Calculated properties

We ran transition-state theory on rev-vdW-DF2//r2SCAN+rVV10 on the reaction N-H* + Ti(OEt)4 → N-Ti(OEt)3* + EtOH (first ligand exchange) on (0001) surface of β-Si3N4 covered with NH2 (6.0 nm⁻²) and NH (6.0 nm⁻²) (simulation box cross-sectional area: 1.50 nm2) (remark: r2SCAN+rVV10 missed its lab check on barriers; the products lie above the transition state) and found that its lg(k/s⁻¹) for passage over the barrier from the adsorbed state at 100 °C is 5.9, its lg(k/s⁻¹) for passage over the barrier from the adsorbed state at 200 °C is 7.4, its lg(k/s⁻¹) for passage over the barrier from the adsorbed state at 300 °C is 8.4 and its lg(k/s⁻¹) for passage over the barrier from the adsorbed state at 400 °C is 9.0.

When the reaction O-H* + SiCl4 + NH3 → O-SiCl3* + NH3·HCl (first ligand exchange) on OH-terminated α-cristobalite SiO2(101) with 4.9 OH nm⁻² as single silanols (simulation box cross-sectional area: 1.63 nm2) is calculated with transition-state theory on HSE06-D3(BJ)//r2SCAN+rVV10 with a CCSD(T) cluster correction (remark: r2SCAN+rVV10 missed its lab check on barriers), the lg(k/s⁻¹) for passage over the barrier from the adsorbed state at 100 °C is 5.6, the lg(k/s⁻¹) for passage over the barrier from the adsorbed state at 200 °C is 6.7, the lg(k/s⁻¹) for passage over the barrier from the adsorbed state at 300 °C is 7.4 and the lg(k/s⁻¹) for passage over the barrier from the adsorbed state at 400 °C is 8.0.